## ilmenite-type ZnGeO3 (R-3), Nb substituting for Ge, 7.14% Nb
GAM results
net spin moment of the cell: 0.924 μB
largest spin moment on one atom: 0.661 μB

## D0c Pt3Al, point defect Mn_Al, 1 in every 8 substituted
N12 results
remark: doubtful: the cell's symmetry or starting geometry may have kept it from a lower structure
density of states within about 0.4 eV of the Fermi level: 0.668 states/eV per atom
spin polarisation near the Fermi level: 8.14 %

## Fe2AlSi (110) surface (#123), 3.9 Å thick
r2SCAN results
work function: 4.45 eV

## Li4Ca2MgSi2N6 (#12), point defect Bi_Si, 1 in every 4 substituted
GW (G0W0 from HSE06) results
remark: doubtful
computed widest gap near the Fermi level: 2.041 eV

## MnCo2Si (#123), point defect As_Si, 1 in every 8 substituted
PBEsol results
density of states within about 0.4 eV of the Fermi level: 0.438 states/eV per atom
spin polarisation near the Fermi level: 38.66 %
net spin moment of the cell: 40.96 μB
largest spin moment on one atom: 2.957 μB

## Hf3Zr14WP18 (#5)
r2SCAN results
lattice constant a: 12.35 Å
lattice constant b: 11.18 Å
lattice constant c: 10.52 Å

## MgAl2SeS3 (Cm)
PBEsol results
static permittivity: 7.6

## ZnCd5S2SeTe3 (#8)
PET-OMat-S (machine-learned potential) results
bulk modulus: 42 GPa

## HfSnS3Te (#8), point defect V_Hf^× (4-fold site), 24 atoms per supercell, pure elements as reference
r2SCAN+D3(BJ) results
defect formation energy: 5.76 eV

## V5WRu4 (110) surface (#123), 4.2 Å thick
HSE06 results
remark: doubtful: it includes the strain energy of another functional's geometry
surface energy: 2.70 J/m2

## Au3Cu (#221), point defect Sb_Au, 1 in every 24 substituted
PET-OMat-S (machine-learned potential) results
substitution energy: 0.45 eV

## CdHgZn2Te4 (I-4)
PBEsol results
longitudinal speed of sound in a polycrystal: 3.321 km/s
transverse speed of sound in a polycrystal: 1.703 km/s
elastic Debye temperature: 180.9 K